Within rev-vdW-DF2, SiClOC(CH₃)(CHC(CH₃)(O)) adsorbed on Si-terminated CoSi₂(111) is found to have a longest intra-adsorbate C-O bond length of 1.45 angstrom, a d(O–Si) in the adsorbate of 1.66 angstrom and a d(Si–Cl) in the adsorbate of 2.07 angstrom. Within rev-vdW-DF2, Ir(CH3C(O)CHC(CH2)O)(acac)2 adsorbed on Al/Ir-terminated IrAl(110) (acac: acetylacetonate) is found to have a longest intra-adsorbate C-O bond length of 1.43 angstrom and a longest intra-adsorbate Ir-O bond length of 2.04 angstrom. Within rev-vdW-DF2, Al(CH3C(O)CHC(O)CH3)I2 adsorbed at the Al/Ni-terminated (110) face of NiAl (acac: acetylacetonate) is found to have a longest intra-adsorbate C-O bond length of 1.49 angstrom and a longest intra-adsorbate Al-I bond length of 2.54 angstrom. Ti(CH3CH(CH3)O)4(NH) adsorbed on N/Ti-terminated TiN(100) was studied in rev-vdW-DF2, where its longest intra-adsorbate C-O bond length equals 1.43 angstrom and its d(Ti–N) in the adsorbate equals 1.91 angstrom. Within rev-vdW-DF2, Ru(CH₂CHCHCH)(CO)₃ on Ru(0001) is found to have a longest intra-adsorbate C-O bond length of 1.25 angstrom and a d(Ru–O) in the adsorbate of 2.21 angstrom. W(CO)5 adsorbed on Si-terminated tetragonal WSi2(112) was studied in rev-vdW-DF2, where its longest intra-adsorbate C-O bond length equals 1.45 angstrom. Rh(acac)(CO)2 adsorbed on Si-terminated MnP-type RhSi(011) (axes b < a < c) (acac: acetylacetonate) was studied in rev-vdW-DF2, where its longest intra-adsorbate C-O bond length equals 1.34 angstrom and its longest intra-adsorbate Rh-C bond length equals 2.05 angstrom. Rh(CH₃C(O)CC(CH₃)O)(CO)₂* on Al–Rh-terminated RhAl(110) was studied in rev-vdW-DF2, where its longest intra-adsorbate C-O bond length equals 1.33 angstrom. Within rev-vdW-DF2, Pt(CH3C(O)CHC(CH2)O) adsorbed on Si-terminated PtSi(011) (axes b < a < c) is found to have a longest intra-adsorbate C-O bond length of 1.36 angstrom. MoHCp(CO)3 adsorbed on Mo(110) was studied in rev-vdW-DF2 (remark: some starts fell apart, so it may be short-lived), where its longest intra-adsorbate C-O bond length equals 1.36 angstrom and its d(Mo–H) in the adsorbate equals 1.92 angstrom. Within rev-vdW-DF2, surface-bound Mo(NH)(CO)₄ on (001)-oriented, Mo/N-terminated beta-phase Mo₂N (remark: some starts fell apart, so it may be short-lived) is found to have a longest intra-adsorbate C-O bond length of 1.34 angstrom and a d(Mo–N) in the adsorbate of 2.12 angstrom. Within rev-vdW-DF2, Mo(CO)₅ adsorbed on tetragonal MoSi₂(110) with mixed Mo/Si termination (remark: a pose with a barely broken bond is lower; some starts fell apart, so it may be short-lived) is found to have a longest intra-adsorbate C-O bond length of 1.30 angstrom.